{"compound": "ZrBr2", "space_group": "P6_3/mmc, hexagonal", "system": "temperature: 600, bands: hse06, carriers: electrons, doping: 19", "method": "strained cells' levels (r²SCAN, without spin-orbit coupling)", "conduction-band deformation potential [eV]": 2.4}
{"compound": "Cu9Sc5Se12", "space_group": "Pm", "method": "strained cells' levels (r²SCAN, without spin-orbit coupling)", "conduction-band deformation potential [eV]": 0.9}